DFT results

When LaGdSi2I2 (space group P3m1) is calculated with r2SCAN+rVV10, the computed SOC-corrected band gap is 0.00 eV.